Calculated properties

compound & symmetry & theory & net spin moment [μ_B/atom] \\
\hline
TiWB$_2$ (titanium tungsten boride) & Amm2 & r2SCAN & 0.0 \\
SrMgSn & Pnma & r2SCAN & 0.0 \\
Pb$_2$NiTeO$_6$ & R$\bar{3}$ & r2SCAN+U & 0.0 \\
LuCuBeS$_3$ (lutetium copper beryllium sulfide) & Cmc2$_1$ & r2SCAN & 0.0 \\
LuTiO$_3$ (lutetium titanium oxide) & R32 & r2SCAN & 0.0 \\
Nb$_6$C$_3$Te$_5$ & Cm & PBE & 0.0 \\
MnFeSi$_2$ (manganese iron silicide) & P2$_1$ & r2SCAN & 0.8 \\
FeRhO$_3$ (iron rhodium oxide) & R3c & PBE+U & 0.0 \\